Calculated properties

We ran PBE0 on a nanosheet of SnSSe (space group P2/m) (1 layer) and found that its electron affinity is 4.81 eV.